Simulation summary

Crystal; Space group; Case; Theory; Calculated bandgap energy [eV]
AuC2K; P4_2/mmc, tetragonal; -; WC; 2.0
AlBGa2N4; P-42m, tetragonal; biaxially strained by -0.75% in the (001) plane; HSE06; 4.3